Calculated properties

MgO [Fm$\bar{3}$m], C incorporated on the O sublattice (CO), charge +1, spin 3/2, about Oh symmetry, nucleus: Mg with 5 O at 1.98 to 2.10 Å and 1 C at 2.25 Å, 2.25 Å from the atom with the most spin, mean of 6 alike by DD-PBE0 on HSE06 geometries (remark: the isotropic part lacks core polarization) → isotropic ²⁵Mg hyperfine coupling a -1.06 MHz, axial ²⁵Mg hyperfine coupling b (A∥ = a + 2b) -0.79 MHz
bixbyite In$_{2}$O$_{3}$, vacancy–Mg defect pair (VIn–MgIn), charge -1, spin 1/2, on the In site with 6 O at a mean 2.18 Å and the In site with 6 O at a mean 2.19 Å, about C1 symmetry, nucleus: Mg with 5 O at 2.05 to 2.15 Å, part of the defect, 2.52 Å from the atom with the most spin by HSE (remark: the isotropic part lacks core polarization) → isotropic ²⁵Mg hyperfine coupling a 0.46 MHz, axial ²⁵Mg hyperfine coupling b (A∥ = a + 2b) -0.20 MHz
InGaZnO4 [P2/m], Mg on Zn's site next to Zn on Ga's site, Ga and Zn ordered in rows, charge 0, spin 1/2, about C1 symmetry, nucleus: Mg with 5 O at 1.96 to 2.10 Å, part of the defect, 2.04 Å from the atom with the most spin by r²SCAN on HSE06 geometries (remark: the isotropic part lacks core polarization) → isotropic ²⁵Mg hyperfine coupling a 2.13 MHz, axial ²⁵Mg hyperfine coupling b (A∥ = a + 2b) -0.15 MHz
alpha-quartz SiO2 [P3221], Mg on Si's site next to interstitial H, charge 0, spin 1/2, about C1 symmetry, nucleus: Mg with 4 O at 1.80 to 1.99 Å, part of the defect, 1.89 Å from the atom with the most spin by HSE (remark: the isotropic part lacks core polarization) → isotropic ²⁵Mg hyperfine coupling a 4.78 MHz, axial ²⁵Mg hyperfine coupling b (A∥ = a + 2b) 0.14 MHz